Simulation summary

| crystal | symmetry | case | method | remark | ²⁷Al Fermi contact coupling A_iso [MHz] | ²⁷Al anisotropic hyperfine constant b (A∥ = a + 2b) [MHz] |
|---|---|---|---|---|---|---|
| wurtzite aluminium nitride | P6_3mc | C(N)–B(Al), charge +2, spin 1/2, about Cs symmetry, nucleus: Al with 3 N at 1.85 to 1.89 Å and 1 C at 2.33 Å, 2.33 Å from the atom with the most spin, mean of 2 alike | r2SCAN on HSE06 geometries | the isotropic part lacks core polarization | 18.6 | 7.06 |